Computed values

reaction Ru(PhEt)(chd)* → Ru(chd)* + PhEt* on Ru(0001) precovered with 3.8 NH per nm², 1.59 nm² cell, PhEt: ethylbenzene, chd: 1,3-cyclohexadiene
functional: RPBE//rev-vdW-DF2
remark: any barrier to entering the layer is left out
energy of the transition state relative to the gas-phase reactant: 2.42 eV